Simulation summary

crystal; symmetry; system; theory; frequency below which phonons contribute 50% of κL [cm^-1]; frequency below which phonons contribute 90% of κL [cm^-1]
MgTiF6; No. 148; at a temperature of 300 K; DFT (r2SCAN); 97; 323
scheelite-type ScVO4; -; at a temperature of 600 K; DFT (r2SCAN); 122; 405
MgZnPdF6; No. 163; at a temperature of 300 K; DFT (r2SCAN); 60; 140
SrIn2Se2S2; No. 66; at a temperature of 600 K; r²SCAN+rVV10; 34; 96
Pd3As2S8; No. 164; at a temperature of 600 K; r²SCAN+rVV10; 27; 115
FeCO3; C2/c; at 300 K; r²SCAN+U; 106; 226
ordered Sr0.5Ca0.5O2; No. 5; at a temperature of 300 K; DFT (r2SCAN); 75; 186
orthorhombic LiMgN; -; at a temperature of 600 K; DFT (r2SCAN); 134; 331